When rocksalt AlN (-1% uniaxial deformation along [110]) is calculated with WC, the direction-averaged hole mass m_h (harmonic mean) is 0.600 mₑ.
When MgPb3Se2Te2 (space group R3m, #160) ((10-10)-plane biaxial strain: -2%) is calculated with PBEsol, the direction-averaged hole mass m_h (harmonic mean) is 0.130 mₑ, the E_strain is 5.840 meV atom⁻¹ and the ⟨σ_∥⟩ (tension positive) is -1.631 GPa.
We ran LDA on BaZn2Si2O7 (space group Cmcm, #63) and found that its direction-averaged hole mass m_h (harmonic mean) is 2.547 mₑ.
We ran r²SCAN+D3(BJ) on N2Se3O (space group Cc, #9) (remark: doubtful) and found that its direction-averaged hole mass m_h (harmonic mean) is 2.592 mₑ.
We ran PBEsol on ordered Ag2Si0.5Ge0.5S3 (space group Cm, #8) (at a pressure of 8 GPa) and found that its direction-averaged hole mass m_h (harmonic mean) is 0.740 mₑ.
We ran MVS on SrO2 (space group I4/mmm) (at 3 GPa) (remark: doubtful) and found that its direction-averaged hole mass m_h (harmonic mean) is 2.325 mₑ.
When XeF3 (space group P21/c, #14) is calculated with r²SCAN+D3(BJ) (remark: doubtful), the direction-averaged hole mass m_h (harmonic mean) is 5.956 mₑ.
When CClSb (space group I4mm) (at 1.5 GPa) is calculated with rVV10, the direction-averaged hole mass m_h (harmonic mean) is 0.827 mₑ, the elastic stiffness coefficient c11 is 13.85 GPa, the elastic stiffness coefficient c12 is 18.91 GPa, the elastic stiffness coefficient c13 is 6.14 GPa and the elastic stiffness coefficient c33 is 50.31 GPa.